Calculated properties

- regular Si-O bond near the interface of monoclinic HfO$_{2}$(001) on amorphous SiO$_{2}$, 0.6 Å into the amorphous SiO2 from interface 2, total charge 0, reaction: Si-O + H2 → Si-H + H-O: r2SCAN (remark: one path at one site in one model; the bonds that change differ from those named; not checked against measurements) relative energy of the initial state (zero: separated neutral site and H$_{2}$ gas molecule) -0.03 eV, saddle-point energy relative to the neutral site and H$_{2}$ at infinite separation 2.99 eV, final-state energy relative to the isolated neutral site and gas-phase H$_{2}$ 2.11 eV
- single Nb-for-Ru substitution in the uppermost atomic plane of Ru(10$\bar{1}$0): r2SCAN+rVV10 on rescaled rev-vdW-DF2 geometries (remark: the same calculation in rev-vdW-DF2 missed its lab check on pure metals) substitutional formation energy E$_{form}$ (Nb supplied by solid niobium, Ru removed to solid ruthenium) -1.22 eV, solute segregation energy (zero at the corresponding site 4.6 Å deep, negative where this site is more stable) -0.58 eV
- beta-Ga$_{2}$O$_{3}$ in No. 12, vanadium substituting for Ga, charge +1, spin 1/2, on the Ga site with 6 O at a mean 2.00 Å, about Cs symmetry, nucleus: Ga with 4 O at 1.82 to 1.89 Å, 3.34 Å from the atom with the most spin, mean of 2 alike: DD-PBE0 on HSE06 geometries (remark: the sign means little, as η is near 1) nuclear quadrupole coupling constant (NQCC) of gallium-69 24.4 MHz
- (001)-oriented polar orthorhombic ZrO$_{2}$ (space group Pca2_1) between short-circuited (110)-oriented molybdenum electrodes, 8 cation planes thick, bcc Mo strained to fit the film, abrupt single-domain model, polarization counted from cubic fluorite, with 1 O removed for each outermost cation at its top interface, polarized toward the top interface: RPBE on r2SCAN+rVV10 geometries (remark: the same calculation in HSE06 missed its lab check) E$_{C}$ − E$_{F}$ at the interface that the polarisation points away from 1.13 eV, electron barrier height for polarization directed toward the interface 0.37 eV, hole Schottky barrier height with polarization pointing away from the interface 2.82 eV, hole barrier height for polarization directed toward the interface 3.58 eV
- ordered Hf$_{0.5}$Zr$_{0.5}$O$_{2}$ in No. 7, Pt substituting for Hf (PtHf), polar orthorhombic phase, Hf and Zr in alternate (001) planes, charge +1, spin 1/2, about C1 symmetry, nucleus: O with 1 Pt at 1.97 Å and 2 Zr at 2.06 to 2.22 Å, 2.91 Å from the atom with the most spin: HSE06 isotropic hyperfine parameter a for ¹⁷O -6.24 MHz, A$_{dip}$(¹⁷O) (A∥ = A$_{iso}$ + 2A_dip) -5.55 MHz, eQV_zz/h at the ¹⁷O nucleus -8.18 MHz, asymmetry parameter η 0.43, net unpaired spin inside the atomic Voronoi polyhedron 0.028 electrons, l = 0 projected spin population in the atom's PAW sphere 0.001 electrons
- rutile TiO2 in P42/mnm, Pd on Ti's site, charge +2, spin 1, about Cs symmetry, nucleus: Ti with 6 O at 1.81 to 2.14 Å, 2.14 Å from the atom with the most spin: HSE06 (remark: not checked against measurements; a lower, rearranged state exists) nuclear quadrupole coupling constant C$_{Q}$ of ⁴⁷Ti 20.4 MHz, asymmetry parameter η 0.58
- Rh_Al defect 5.5 Å beneath the Al-terminated (110) surface of γ-TiAl, orientation given in four-atom-cell notation: BEEF-vdW on rescaled rev-vdW-DF2 geometries (remark: the same calculation in rev-vdW-DF2 missed its lab check on pure metals) substitutional formation energy E$_{form}$ (Rh supplied by solid rhodium, Al removed to solid aluminum) -0.55 eV
- ZnO in P63mc, wurtzite structure, in compression along [0001], other stresses relaxed: r2SCAN transverse strain along [2$\bar{1}$$\bar{1}$0] at 0.8% compressive strain 0.3 %, transverse strain along [2$\bar{1}$$\bar{1}$0] at 2% compressive strain 0.7 %, transverse strain along [2$\bar{1}$$\bar{1}$0] at 4% compressive strain 1.4 %, transverse strain along [2$\bar{1}$$\bar{1}$0] at 6% compressive strain 2.1 %, transverse strain along [2$\bar{1}$$\bar{1}$0] at 8% compressive strain 2.9 %, transverse strain along [2$\bar{1}$$\bar{1}$0] at 8.8% compressive strain 3.2 %
- gas-phase reaction CoCp2 + SiF(OSiH3)3 → CoCpF + Si(OSiH3)3(cyclo[CHCHCHCHCH]), second reactant: a molecular model of a fluoride; surface modeled: silica: transition-state theory with Eckart tunneling on ωB97M-V//ωB97X-D3(BJ) (remark: not checked against measurements; needs a change of spin, so may be far slower; another path, which needs no crossing of spins, may set the rate) log10 of the high-pressure-limit rate constant (cm³ molecule⁻¹ s⁻¹) at 100 °C on the quartet surface -34.7, log10 of the high-pressure-limit rate constant (cm³ molecule⁻¹ s⁻¹) at 200 °C on the quartet surface -30.7, log10 of the high-pressure-limit rate constant (cm³ molecule⁻¹ s⁻¹) at 300 °C on the quartet surface -28.1, log10 of the high-pressure-limit rate constant (cm³ molecule⁻¹ s⁻¹) at 400 °C on the quartet surface -26.2
- sinoite (Si$_{2}$N$_{2}$O), complex of F substituting for O and a N-on-O antisite (FO–NO), minimum-energy configuration at every charge state: DD-r2SCAN (remark: the supercell may bias an open shell's anisotropy; not checked against measurements) P$_{min}$ (q = +1, E$_{F}$ at VBM), lowest principal value of the elastic dipole tensor P$_{ij}$ (P > 0 for expansion) -0.9 eV, middle eigenvalue of the elastic dipole tensor, charge state +1, E$_{F}$ at the valence band maximum (positive for lattice expansion) 0.8 eV, highest principal component of the elastic dipole tensor, P$_{max}$ (charge state +1, Fermi level at the valence band maximum, positive for expansion of the host) 4.2 eV
- gas-phase dissociative electron attachment e⁻ + BMe2(acac) → BMe(acac) + CH3⁻, acac: acetylacetonato: CCSD(T)//ωB97X-D3(BJ) (remark: not checked against measurements) thermochemical threshold E$_{th}$(0 K) 2.21 eV
- WS2, recoiling S atom, 2H polytype, bonded to 3 W, 150-atom cell at 0 K, at r2SCAN+rVV10's lattice, kicked about 3° off [0001], 47° from pointing at a bonded neighbour, on a line that passes 0.2 Å from the S atom 3.1 Å ahead, one trajectory after a recoil of 35.7 eV: r2SCAN molecular dynamics final number of sulfur vacancies (V_S) 1, final number of tungsten vacancies (V_W) 0.00, residual misplaced atom count (interstitial, shifted or anti-site) 1, like-atom replacement count 0.00, final distance of the primary recoil atom from its original lattice site 0.2 Å